First-principles data

When an O atom (bonded to 1 In, 1 Ga and 2 Zn; 2.61 Å from the defect) at interstitial H (charge -1; as H on metal; nearest metals Zn at 1.6 Å, Zn at 1.8 Å, Zn at 2.6 Å, Ga at 2.9 Å and Ga at 3.4 Å) in amorphous In-Ga-Zn oxide (In:Ga:Zn = 1:3:6) is calculated with HSE06 on r2SCAN geometries (remark: such values missed their lab check; a learned potential made the glass; usually not the lowest form at this charge; includes a lasting rearrangement of the glass), the ¹⁷O quadrupole coupling C_Q (eQV_zz/h) is 2.58 MHz. We ran HSE06 on r2SCAN geometries on an O atom (bonded to 1 In, 1 Ga and 1 Zn; 2.73 Å from the defect) at an O vacancy holding one H (charge -1; as H on metal; the missing O was bonded to 1 In, 2 Ga and 1 Zn; nearest metals Ga at 1.5 Å, Zn at 1.7 Å, In at 2.4 Å, Ga at 2.5 Å and Ga at 2.9 Å) in InGaZnO4 (amorphous) (remark: such values missed their lab check; a learned potential made the glass; it may ionize in a larger cell; metals trap two of the electrons, and in HSE06 such forms are almost never as stable as charge +1) and found that its ¹⁷O quadrupole coupling C_Q (eQV_zz/h) is 5.47 MHz. We ran DFT-r2SCAN on an O atom (bonded to 4 In at 2.17 to 2.46 Å) in In2O3 (amorphous) (defect-free, quenched sample 7) (remark: such values missed their lab check; a learned potential made the glass) and found that its ¹⁷O quadrupole coupling C_Q (eQV_zz/h) is 3.43 MHz and its quadrupole asymmetry parameter η is 0.56. When an O atom (bonded to 2 In and 2 Zn at 1.92 to 2.41 Å) in amorphous In-Ga-Zn oxide (In:Ga:Zn = 2:1:3) (defect-free, quenched sample 3) is calculated with HSE06 on r2SCAN geometries (remark: such values missed their lab check; a learned potential made the glass), the ¹⁷O quadrupole coupling C_Q (eQV_zz/h) is -4.27 MHz. We ran LAK on r2SCAN geometries on an O atom (bonded to 2 Ga and 2 Zn; 2.59 Å from the defect) at interstitial H (charge -1; as a hydroxyl; nearest metals Ga at 2.4 Å, Ga at 2.6 Å, Ga at 2.6 Å, Zn at 2.7 Å and Zn at 2.8 Å) in amorphous indium gallium zinc oxide with an atomic ratio of In:Ga:Zn = 1:1:4 (remark: such values missed their lab check; a learned potential made the glass; it may ionize in a larger cell; metals trap two of the electrons, and in HSE06 such forms are almost never as stable as charge +1; includes a lasting rearrangement of the glass) and found that its ¹⁷O quadrupole coupling C_Q (eQV_zz/h) is 4.15 MHz. When an O atom (bonded to 5 Zn; 2.59 Å from the defect) at interstitial H (charge -1; as H on metal; nearest metals Zn at 1.6 Å, In at 1.8 Å, Zn at 2.4 Å, Zn at 2.9 Å and Zn at 3.1 Å) in amorphous In-Zn oxide (In:Zn = 1:2) is calculated with LAK on r2SCAN geometries (remark: such values missed their lab check; a learned potential made the glass; usually not the lowest form at this charge), the ¹⁷O quadrupole coupling C_Q (eQV_zz/h) is 3.13 MHz. When an O atom (bonded to 3 Ga; 2.84 Å from the defect) (the higher in coupling of 2 such) at an O vacancy with two H 3.9 and 4.1 Å away (charge 0; as two H on metals; the missing O was bonded to 3 Ga; the metals nearest to the vacant site are Ga at 2.1 Å, Ga at 2.1 Å, Ga at 2.8 Å, Ga at 2.9 Å and Ga at 2.9 Å) in amorphous In-Ga oxide (In:Ga = 1:5) is calculated with DFT-r2SCAN (remark: such values missed their lab check; a learned potential made the glass; includes a lasting rearrangement of the glass), the ¹⁷O quadrupole coupling C_Q (eQV_zz/h) is 4.93 MHz and the quadrupole asymmetry parameter η is 0.42. We ran HSE06 on r2SCAN geometries on an O atom (bonded to 3 Ga; 3.73 Å from the defect) at an O vacancy holding one H (charge -1; as H on metal; the missing O was bonded to 1 In, 1 Ga and 1 Zn; nearest metals Zn at 2.2 Å, Ga at 2.2 Å, In at 2.5 Å, Ga at 2.8 Å and Zn at 3.1 Å) in amorphous indium gallium zinc oxide with an atomic ratio of In:Ga:Zn = 1:4:1 (remark: such values missed their lab check; a learned potential made the glass; it may ionize in a larger cell; metals trap two of the electrons, and in HSE06 such forms are almost never as stable as charge +1) and found that its ¹⁷O quadrupole coupling C_Q (eQV_zz/h) is 4.41 MHz. We ran DFT-r2SCAN on an O atom (bonded to 4 Zn; to 3 Zn without the defect; 2.68 Å from the defect) at interstitial H (charge -1; as H on metal; nearest metals Zn at 1.7 Å, Zn at 1.7 Å, Zn at 2.2 Å, Zn at 2.8 Å and Zn at 3.4 Å) in a-GaZnO (Ga:Zn = 1:5) (remark: such values missed their lab check; a learned potential made the glass; usually not the lowest form at this charge) and found that its ¹⁷O quadrupole coupling C_Q (eQV_zz/h) is 2.43 MHz and its quadrupole asymmetry parameter η is 0.74. When an O atom (bonded to 2 Ga and 1 Zn; 3.38 Å from the defect) at interstitial H (charge -1; as H on metal; nearest metals Zn at 1.6 Å, Zn at 1.8 Å, Ga at 3.1 Å, Ga at 3.1 Å and Zn at 3.3 Å) in a-GaZnO (Ga:Zn = 1:1) is calculated with LAK on r2SCAN geometries (remark: such values missed their lab check; a learned potential made the glass; usually not the lowest form at this charge), the ¹⁷O quadrupole coupling C_Q (eQV_zz/h) is 5.35 MHz. We ran DFT-r2SCAN on an O atom (bonded to 3 Ga; 3.09 Å from the defect) at an O vacancy (charge 0; the missing O was bonded to 3 Ga; nearest metals Ga at 1.5 Å, Ga at 1.7 Å, Ga at 2.9 Å, Ga at 3.0 Å and Zn at 3.5 Å) in a-GaZnO (Ga:Zn = 5:1) (remark: such values missed their lab check; a learned potential made the glass) and found that its ¹⁷O quadrupole coupling C_Q (eQV_zz/h) is 4.85 MHz and its quadrupole asymmetry parameter η is 0.49. When an O atom (bonded to 1 In, 2 Ga and 1 Zn; 2.39 Å from the defect) at an O vacancy holding one H (charge +1; as H on metal; the missing O was bonded to 1 In and 2 Ga; nearest metals Ga at 1.8 Å, In at 2.2 Å, Ga at 2.5 Å, Ga at 3.4 Å and Ga at 3.8 Å) in amorphous indium gallium zinc oxide with an atomic ratio of In:Ga:Zn = 2:3:1 is calculated with HSE06 on r2SCAN geometries (remark: such values missed their lab check; a learned potential made the glass), the ¹⁷O quadrupole coupling C_Q (eQV_zz/h) is -1.87 MHz. We ran LAK on r2SCAN geometries on an O atom (bonded to 2 In and 1 Ga; 2.80 Å from the defect) at an O vacancy with one H 4.3 Å away (charge -1; as H on metal; the missing O was bonded to 1 In and 2 Ga; the metals nearest to the vacant site are Ga at 1.6 Å, Ga at 1.7 Å, In at 1.8 Å, Ga at 2.7 Å and Ga at 4.2 Å) in a-InGaO (In:Ga = 1:1) (remark: such values missed their lab check; a learned potential made the glass; metals trap two of the electrons, and in HSE06 such forms are almost never as stable as charge +1) and found that its ¹⁷O quadrupole coupling C_Q (eQV_zz/h) is 3.24 MHz. When an O atom (bonded to 2 Ga and 1 Zn; 2.38 Å from the defect) at interstitial H (charge -1; as H on metal; nearest metals Ga at 1.6 Å, Zn at 2.1 Å, Ga at 2.3 Å, Ga at 2.9 Å and Ga at 3.1 Å) in a-GaZnO (Ga:Zn = 2:1) is calculated with LAK on r2SCAN geometries (remark: such values missed their lab check; a learned potential made the glass; usually not the lowest form at this charge; includes a lasting rearrangement of the glass), the ¹⁷O quadrupole coupling C_Q (eQV_zz/h) is 3.14 MHz. We ran DFT-r2SCAN on an O atom (bonded to 3 In; 3.19 Å from the defect) at interstitial H (charge -1; as a hydroxyl; nearest metals Zn at 2.5 Å, In at 2.8 Å, In at 3.0 Å, In at 3.1 Å and Zn at 3.2 Å) in amorphous In-Ga-Zn oxide (In:Ga:Zn = 2:1:2) (remark: such values missed their lab check; a learned potential made the glass; metals trap two of the electrons, and in HSE06 such forms are almost never as stable as charge +1) and found that its ¹⁷O quadrupole coupling C_Q (eQV_zz/h) is 2.90 MHz and its quadrupole asymmetry parameter η is 0.37. We ran DFT-r2SCAN on an O atom (bonded to 1 Ga and 3 Zn at 1.88 to 2.07 Å) in amorphous Ga-Zn oxide (Ga:Zn = 1:2) (defect-free, quenched sample 7) (remark: such values missed their lab check; a learned potential made the glass) and found that its ¹⁷O quadrupole coupling C_Q (eQV_zz/h) is -2.45 MHz and its quadrupole asymmetry parameter η is 0.74.